First-principles data

* indium gallium aluminum nitride InGa3Al2N6 (space group R3), -1.5% equibiaxial strain in (0001): DFT-PBEsol conduction-band effective mass 0.20 m_e